Computed values

With r²SCAN on r²SCAN+rVV10 geometries, we obtain for a surface Si atom (bonded to H and 3 Si; 1.1 Å below the adsorbate-free surface's top heavy atom) beside reacted H2S (split into SH (on Si) and H (on Si)) on bare 2×2 adatom–rest-atom reconstructed (111) face of Si (coverage 0.65 per nm²) (remark: the real surface's full reconstruction is left out; other products may be lower) a ground-state Bader charge of Si of 0.76 e and a Si Bader charge (core-hole state, incl. hole charge) of -0.80 e.
With DFT (r2SCAN), we obtain for Si migration by the vacancy mechanism in V2N (P-31m) (on V's site, paired with a vacancy of V) a net atomic charge of Si from Bader analysis, lowest-energy state of 0.37 e, a magnetic moment of the silicon atom in the minimum-energy configuration of 0 μ_B, a defect relaxation volume in the ground state of -0.7 Å³ and a minimum Si-N distance in the ground state of 1.80 angstrom.
With DFT (r2SCAN), we obtain for Y on Zr's site in ZrSiO4 (I41/amd) (charge -1, atom: Si with 4 O at 1.61 to 1.63 Å, 3.0 Å from the defect) a ground-state Bader charge of Si of 3.19 e and a Bader charge difference Δq of Si (defective minus pristine crystal) of 0.00 e.
Calculations on a surface Si atom (bonded to 2 Si and Ge, and to C of the adsorbate; 0.6 Å below the adsorbate-free surface's top heavy atom) beside intact adsorbed Ru(EtCp)2 on pristine Si0.5Ge0.5(100) with buckled dimers in a p(2×2) arrangement (coverage 0.82 per nm²) with r²SCAN on r²SCAN+rVV10 geometries (remark: one random arrangement of the alloy; partly dissociated, with a bond stretched by over 18%) yield a ground-state Bader charge of Si of 0.54 e and a Si Bader charge (core-hole state, incl. hole charge) of -0.53 e.